KAgO₂ (space group C2/m, no. 12) was studied in r²SCAN (remark: without LO-TO splitting), where its highest phonon wavenumber at q = 0 (without LO–TO splitting) equals 582 cm⁻¹.

Within PBEsol, InAsO₄ (indium(III) arsenate) (space group I4₁/amd, no. 141) is found to have a bulk modulus of 140 GPa.

Within optB88-vdW, Mg3CdPd6Si2 (space group R3m) (remark: doubtful: it includes the strain energy of another functional's geometry) is found to have a heat of formation of -0.60 eV per atom.

Within MACE-MPA-0 (machine-learned potential), Ti₂ZnGa (space group I4/mmm, no. 139) is found to have a heat of formation of -0.36 eV per atom.

ZrAuZn2 (space group F-43m) was studied in PBEsol, where its cell volume per atom equals 16.6 A^3/atom.

Within r2SCAN+D3(BJ), La₂CuZn (space group R3m, no. 160) is found to have a bulk modulus of 29 GPa.

MgCd₃SeS₃ (space group R3m, no. 160) was studied in HSE06 (remark: doubtful: it includes the strain energy of another functional's geometry), where its MgCd₃S₄–MgCd₃Se₄ mixing energy (P4̄3m endmembers as reference) equals 4.979 meV/atom.

Within r²SCAN, VW₃ (space group Immm, no. 71) is found to have a crystallographic density Dx of 16.44 g/cm^3, an average nearest-neighbour interatomic distance of 2.697 Å, a unit cell dimension a of 3.125 Å, a unit-cell edge length b of 4.421 Å, a unit-cell parameter c of 8.813 Å and a minimum W–neighbor distance d_min of 2.694 Å.

Within HISS, MnFeInGa (space group Pmmm, no. 47) (remark: doubtful) is found to have a maximum zone-centre phonon frequency ω_max of the modelled cell of 231.7 cm⁻¹ and a MnFeGa₂–MnFeIn₂ mixing energy (P4/mmm endmembers as reference) of 25.24 meV/atom.

Within PET-OMAD-S (machine-learned potential), MgGa₃ (space group P4/mmm, no. 123) is found to have a heat of formation of -0.09 eV per atom.

Within LDA (VWN), B2 CoAl (space group Pm-3m) is found to have an average DOS within approximately ±0.4 eV of the Fermi level of 0.505 states/eV per atom.

Within PBEsol, InBiO₄ (space group Cmcm, no. 63) is found to have a cell volume per atom of 15.3 A^3/atom.